Simulation summary

| compound | space group | theory | result |
|---|---|---|---|
| monoclinic AgScW2O8 | C2/c, No. 15 | HSE06 hybrid DFT | calculated band gap 3.33 eV |
| Ti2CoZn2 | I4/mmm | r2SCAN meta-GGA | wavelength of the dip in reflectivity 450 nm; R at the reflectance dip 51 % |
| PrNd4N5 | I4 | r2SCAN meta-GGA | minimum Nd–N interatomic distance 2.50 angstrom; minimum Pr–N interatomic distance 2.52 angstrom |
| trigonal Sr6Pd2Au | P-31m, No. 162 | r2SCAN meta-GGA | imaginary part of the dielectric constant due to interband transitions at 0.5 eV 48; imaginary part of the dielectric constant due to interband transitions at 0.75 eV 39; imaginary part of the dielectric constant due to interband transitions at 1 eV 30; imaginary part of the dielectric constant due to interband transitions at 1.25 eV 22; imaginary part of the dielectric constant due to interband transitions at 1.5 eV 19; imaginary part of the dielectric constant due to interband transitions at 2 eV 8.8 |
| trigonal NiCrCl6 | P-31m, No. 162 | r²SCAN+U+rVV10 | ρλ figure of merit along the worst transport axis 59.4 ×10⁻¹⁶ Ω m²; degree of transport spin polarisation 100 % |
| Cs2CrTe3O12 | R-3m | r2SCAN meta-GGA | cell volume per atom 14.3 Å3/atom |
| monoclinic C5H11NO | P21/c, No. 14 | HSE06 hybrid DFT | calculated band gap 6.82 eV |
| tetragonal Cu15Al4Si | P4/mmm, No. 123 | r2SCAN meta-GGA | imaginary part of the dielectric constant due to interband transitions at 3 eV 11; imaginary part of the dielectric constant due to interband transitions at 5 eV 6.9 |
| monoclinic Na4TcN3 | Cc, No. 9 | r2SCAN meta-GGA | cell volume per atom 16.2 Å3/atom |
| beta-Mn-type Mo3Co2N | - | r2SCAN meta-GGA | Mo-4d N(EF) per eV per Mo atom 0.57; Co-3d N(EF) per eV per Co atom 1.21; N-2p N(EF) per eV per N atom 0.084 |
| CsTlCo2Cl8 | P-1 | r²SCAN+U+rVV10 | ΔE to next VB (same spin) 0.01 eV |
| LaAuSi | P63/mmc | r2SCAN meta-GGA | La-5d N(EF) per eV per La atom 0.65; La-4f N(EF) per eV per La atom 0.045; Au-5d N(EF) per eV per Au atom 0.046; Si-3p N(EF) per eV per Si atom 0.18 |
| orthorhombic Ba2AlSn2 | Ibam, No. 72 | r2SCAN meta-GGA | unscreened free-carrier plasma energy ħω_p 2.68 eV; lowest bare plasma energy over all polarisations 1.31 eV; lowest-energy plasmon 10.60 eV; solar-weighted absorptance of an optically thick sample 59 %; VLT (10 nm film) 35 %; spectral width of the indefinite-permittivity range 0.00 eV |
| trigonal LiTlHfCl6 | P-31c, No. 163 | r²SCAN+rVV10 | energy separation between the two highest valence bands 0.58 eV |
| orthorhombic YZr3Ir2 | Pmc21, No. 26 | r2SCAN meta-GGA | bare plasma frequency ωpl 2.61 eV; square root of the mean-square Fermi velocity 2.56 ×10⁵ m/s; λ × ρ0 20.4 ×10⁻¹⁶ Ω m²; minimum plasma frequency 2.35 eV; maximum plasma frequency 3.01 eV; ρ0λ along the best axis 14.8 ×10⁻¹⁶ Ω m² |
| B2 PrZn | - | r2SCAN meta-GGA | imaginary part of the dielectric constant due to interband transitions at 0.5 eV 27; imaginary part of the dielectric constant due to interband transitions at 0.75 eV 24; imaginary part of the dielectric constant due to interband transitions at 1 eV 23; imaginary part of the dielectric constant due to interband transitions at 1.25 eV 29; imaginary part of the dielectric constant due to interband transitions at 1.5 eV 29; imaginary part of the dielectric constant due to interband transitions at 2 eV 20 |
| orthorhombic Rb2LiGaAs2 | Ibam, No. 72 | r²SCAN+rVV10 | electron band mass 0.66 m_e |
| triclinic C10H14CuN4O12 | P-1, No. 2 | r²SCAN+rVV10 | electron effective mass mn* (density of states) 9.1 m_e; NC (300 K) 6.9e+20 cm^-3; energy difference from the first conduction band to the next with the same spin 1.36 eV; energy of the opposite-spin conduction band minimum above the CBM 1.41 eV; mh* 43 m_e; density of states effective mass of holes 10 m_e |
| rhombohedral Pd6PtSn12 | R-3, No. 148 | r2SCAN meta-GGA | mean Bader effective charge QB of Pd -0.85 e; mean Bader effective charge QB of Pt -1.15 e; mean Bader effective charge QB of Sn 0.52 e |
| Hf4C2O | C2/m | r2SCAN meta-GGA | C44 124 GPa; C55 106 GPa; C66 140 GPa; C15 32.0 GPa; C25 -24.0 GPa; C35 -37.3 GPa |
| monoclinic Pb2SiSe4 | P21/c, No. 14 | r²SCAN+rVV10 | mh* (8° from a) 0.59 m_e; hole effective mass at 8° from the c* axis 1.3 m_e; mh* along b 2.2 m_e |
| triclinic C11H14ClNO | P-1, No. 2 | HSE06 hybrid DFT | calculated direct gap Eg^dir 4.72 eV; bandgap calculated with spin–orbit coupling (SOC) 4.55 eV |
| trigonal Ti8Sn2C3N3 | P-3m1, No. 164 | r2SCAN meta-GGA | Re(ε) at 633 nm -4.7; ε″(633 nm) 27 |
| rhombohedral CoPdPt2 | R3m, No. 160 | r2SCAN meta-GGA | cell volume per atom 14.3 Å3/atom |